Computed values

r2SCAN ΔSCF on r2SCAN+rVV10 geometries gives a surface N atom (bonded to 2 H and 2 Hf, and to Hf of the adsorbate; donating an H bond to Cl; 0.1 Å above the adsorbate-free surface's top heavy atom) beside intact adsorbed HfCl4 on aminated monoclinic HfO₂(001) slab with 3.8 NH₂ and 3.8 OH per nm², both in bridge sites (surface coverage 0.95 nm⁻²) (remark: its lab check passed, but had no case like this; the surface is metastable, as it has a lower form) a BE(N 1s) relative to E_vac of the surface prior to adsorption (single-line experimental calibration) of 402.32 eV.
HSE06 ΔSCF on r2SCAN+rVV10 geometries predicts that an N atom (in C10H29N5Ta; bonded to 2 C and Ta, and to Si of the surface; N-C 1.50 to 1.51 Å, N-Ta 2.25 Å, N-surface Si 1.84 Å) of reacted Ta(NMe2)5 (split into C8H23N4Ta (on N and Si), H (on N) and C2H6N (on Si)) on bare β-Si3N4(0001) (coverage 0.67 per nm²) (remark: its lab check passed, but had no case like this; the surface is metastable, as it has a lower form; other products may be lower) has a BE(N 1s) relative to E_vac of the surface prior to adsorption (single-line experimental calibration) of 405.23 eV and a nitrogen 1s core-electron binding energy shift (ΔCEBE) from the same level in the substrate of 2.57 eV.
r2SCAN ΔSCF on r2SCAN+rVV10 geometries gives a surface N atom (bonded to 2 H, and to O of the adsorbate; accepting an H bond from N, donating an H bond to N; 0.4 Å above the adsorbate-free surface's top heavy atom) beside reacted atomic O (turned into H2NO (with NH2 from the slab, on Si)) on NH₂-terminated α-cristobalite SiO₂(101) (4.9 NH₂/nm²) (surface coverage 0.61 nm⁻²) (remark: its lab check passed, but had no case like this; one of several forms of this termination; the surface is metastable, as it has a lower form; other products may be lower) a BE(N 1s) relative to E_vac of the surface prior to adsorption (single-line experimental calibration) of 404.90 eV.